Calculations on rhombohedral lanthanum aluminate (11-20) covered by cubic niobium-germanium(110) with r2SCAN+rVV10 with HSE06 band edges (remark: this method failed a lab check: a barrier's change between two metals on one substrate) yield a Schottky barrier to the conduction band of 0.930 eV and a Schottky barrier to the valence band of 4.31 eV.

Calculations on the sodium tantalate (001)/iron(110) interface with r2SCAN+rVV10 with HSE06 band edges yield a Schottky barrier to the conduction band of 0.208 eV.

With r2SCAN meta-GGA, we obtain for F3Sc in Pm-3m, no. 221 a shear modulus μ of 44 GPa and a modulus of elasticity of 115 GPa.

Calculations on tetragonal barium titanate (100) on a tetragonal krypton difluoride (101) substrate with r2SCAN+rVV10 yield a shortest nearest-neighbor distance across the interface of 2.38 Å.

Calculations on the (001) facet of HfN5Y4 in I4, no. 79 with r2SCAN meta-GGA yield a surface formation energy of 1.18 J/m^2.

With r2SCAN+rVV10, we obtain for cubic ruthenium disulfide (100) on a tetragonal copper tungsten sulfide (001) substrate a work per unit area to separate the interface into two free surfaces of 0.813 J/m^2, a shortest nearest-neighbor distance across the interface of 2.51 Å and an interface dipole barrier of 0.144 eV.

Calculations on P63/mmc Ti2GaN(0001) on P6/mmm BaAg5(0001) with r2SCAN+rVV10 yield a work per unit area to separate the interface into two free surfaces of 3.22 J/m^2, a shortest nearest-neighbor distance across the interface of 2.84 Å and a ΔΦ (Ti2GaN relative to BaAg5) of 0.723 eV.

With r2SCAN+rVV10, we obtain for the lanthanum indate (100)/indium(101) interface an interfacial separation of 2.12 Å.

Calculations on P4/nmm InBi(001) on Fd-3m HfMo2(100) with r2SCAN+rVV10 yield a work per unit area to separate the interface into two free surfaces of 2.73 J/m^2, a shortest nearest-neighbor distance across the interface of 2.89 Å and a ΔΦ (InBi relative to HfMo2) of 0.608 eV.

Calculations on hexagonal magnesium(0001) on a cubic rubidium calcium fluoride (100) substrate, lattice match 2 with r2SCAN+rVV10 (remark: this method failed a lab check: work of separation) yield a work per unit area to separate the interface into two free surfaces of 0.425 J/m^2.

Calculations on bilayer GeAsSe with r2SCAN+rVV10 yield an energy per unit area required to separate the layers of 0.275 J/m^2, a k_s of 21.8 GPa/nm and a vertical distance between the layers' facing surface atoms of 2.64 Å.

With HSE06 with spin–orbit coupling, we obtain for the interface of zinc selenide with Zn0.75Mg0.25Se, coherently strained to (001)-oriented GaAs a band offset CBM(Zn0.75Mg0.25Se) − CBM(ZnSe) of 0.0381 eV, a band offset VBM(ZnSe) − VBM(Zn0.75Mg0.25Se) of 0.187 eV, a calculated band gap E_g of ZnSe of 2.32 eV and a calculated band gap E_g of Zn0.75Mg0.25Se of 2.54 eV.